Computed values

formula & space group & system & functional & deformation potential E_def of the valence band [eV] \\
\hline
CsCu3O2 & P-3m1 & temperature: 600, bands: hse06, carriers: holes, doping: 19 & strained cells' levels (r2SCAN, without spin-orbit coupling) & 1.0 \\
Ag2BGaO4 & I-4 & - & strained cells' levels (r2SCAN, without spin-orbit coupling) & 3.1 \\